Computed values

HSE06@PBE predicts that a (110) slab of MgTe (thickness ≈ 12 Å) has an ionisation energy of 5.16 eV. HSE06@PBE gives the (100) facet of α-LiSiNO (t_film = 10.5 Å) an ionisation energy of 7.00 eV. AM05 predicts that the (100) facet of ordered Ba0.5Ca0.5ZrO3 (Imm2, orthorhombic) (t_film = 11.7 Å) has an ionisation energy of 5.20 eV. HSE06@PBE gives the (11-20) facet of ordered Cd0.5Zn0.5Se (P3m1, trigonal) (t_film = 8.4 Å) an ionisation energy of 6.47 eV. DFT-r2SCAN gives the (10-10) surface of wurtzite GaN (P63mc) (5.6 Å film) an ionisation energy of 5.94 eV. Experimentally, GaN (P63mc) has an ionisation energy of 7.5 eV (p-type; sum of electron affinity and band gap). r2SCAN+rVV10 predicts that a sheet of GaS (R-3m) (3 layers) has an ionisation energy of 5.98 eV. As measured, GaS (P63/mmc) has an ionisation energy of 6.5 eV. DFT (LDA) predicts that the (100) facet of ordered Sn0.5Si0.5O2 (P-421m, tetragonal) (t_film = 4.5 Å) has an ionisation energy of 8.17 eV. AM05 gives the (10-10) facet of wurtzite Si0.5Ge0.5 (slab thickness 6.8 Å, H-passivated) an ionisation energy of 4.42 eV.